We ran hybrid DFT (HSE06) on electrons in TbIr3B2 (P6/mmm) and found that its peak τ-scaled power factor σS²/τ at room temperature is 1.3 ×10¹⁰ W/(m K² s), its peak τ-scaled power factor σS²/τ at 600 K is 4.2 ×10¹⁰ W/(m K² s) and its peak τ-scaled power factor σS²/τ at 900 K is 8.8 ×10¹⁰ W/(m K² s).
We ran r2SCAN+U on cobalt metastannate (CoSnO3) (R3c, No. 161) (at 600 K) and found that its phonon frequency below which 50% of the heat is carried is 68 cm-1 and its phonon frequency below which 90% of the heat is carried is 198 cm-1.
When electrons as charge carriers in AgCuGa2Se4 (I-4, No. 82) is calculated with r2SCAN+SOC (remark: The undoped crystal's own electrons and holes change the coefficient by 10 μV/K or more up to 10¹⁸ per cm³ at 900 K, and the second set's often at heavier doping and lower temperature too. Those values hang on the gap, and on giving electrons and holes the same relaxation time. r2SCAN usually makes a gap too narrow. HSE06 gives these bands a gap of 1.28 eV), the peak τ-scaled power factor σS²/τ at room temperature is 1.1 ×10¹⁰ W/(m K² s), the peak τ-scaled power factor σS²/τ at 600 K is 3.0 ×10¹⁰ W/(m K² s) and the peak τ-scaled power factor σS²/τ at 900 K is 5.5 ×10¹⁰ W/(m K² s).
We ran DFT (r2SCAN) on Mo3S4 (P-1, No. 2) and found that its rms displacement u_rms of Mo along [100] at T = 298 K is 0.061 Å, its rms displacement of Mo along the b axis at 298 K is 0.060 Å, its u_rms of Mo along c at 298 K is 0.059 Å, its rms displacement u_rms of S along [100] at T = 298 K is 0.065 Å, its rms displacement of S along the b axis at 298 K is 0.068 Å and its u_rms of S along c at 298 K is 0.066 Å.